Simulation summary

Formula, Symmetry, System, Theory, Remark, Result
A15 Ta₃Au, Pm-3n, "Ir-on-Au substitution (Ir(Au)), on 1 of 8 sublattice sites", BLYP, doubtful: it includes the strain energy of another functional's geometry, substitutional energy -2.1 eV
TaW₆Mo, P4/mmm, "Hf-on-Ta substitution (Hf(Ta)), on 1 of 4 sublattice sites", r2SCAN, -, "a 4.501 Å; unit-cell edge length c 6.374 Å; doped-site bond distance d_avg, averaged over the 8 nearest neighbours 2.790 Å; relative change in mean atomic volume 0.378 %"
stannite-type Cu₂ZnGeS₄, -, "Sn-on-S substitution (Sn(S)), with 25% tin", r2SCAN, -, "a 5.357 Å; unit-cell edge length c 11.36 Å; doped-site bond distance d_avg, averaged over the 4 nearest neighbours 2.598 Å; relative change in mean atomic volume 9.257 %"
BaBF₅, Pmn2₁, -, HSE06, -, calculated VBM–CBM gap 9.8 eV
wurtzite InN, P63mc, "Cl substituting for N, 1 in 18", WC, doubtful: it includes the strain energy of another functional's geometry, substitutional energy 0.6 eV
NiGeP₃(010) surface, Cc, t_film = 10.6 Å, r2SCAN, -, surface formation energy 0.8 J/m2
Lu2Ge2O7, C2/m, "S substituting for O (site 3 of 3), 1 in 21", HSE06, -, a 6.917 Å; cell length b 9.189 Å; unit-cell edge length c 4.964 Å; avg. dopant–NN distance 2.126 Å; relative change in mean atomic volume 2.455 %
Ir₇Ga, Fm-3m, "Al-on-Ga substitution (Al(Ga)), on 1 of 4 sublattice sites", r2SCAN, -, substitutional energy -1.3 eV